low-density amorphous InGaZnO4 (4.75 g/cm³), O atom (bonded to 3 In and 1 Zn; 3.35 Å from the defect) at an O vacancy (charge +2; the missing O was bonded to 3 In; nearest metals In at 2.2 Å, In at 2.3 Å, In at 2.6 Å, Ga at 3.3 Å and Zn at 3.7 Å) | r²SCAN (remark: not checked against measurements; a learned potential made the glass; includes a lasting rearrangement of the glass; without the cell's charged background, about 0.2 eV higher per unit of positive charge; with the core hole its sign may differ) | initial-state O 1s binding-energy shift (relative to its element's mean in the defect-free film) 0.51 eV | initial-state O 1s binding-energy shift (relative to the same atom without the defect) 0.40 eV